DFT results

Formula, Theory, "ΔE_ZPE,ads [eV]", Adsorbate net charge from Bader charge analysis [e], "ΔWF on adsorption, 1.24 nm² per adsorbate [eV]", Highest harmonic wavenumber of the adsorbate [cm⁻¹]
SiH2Br2 adsorbate on the silicon-terminated (112) face of tetragonal-phase MoSi2, rev-vdW-DF2, 0.01, 0.00, -0.22, 2204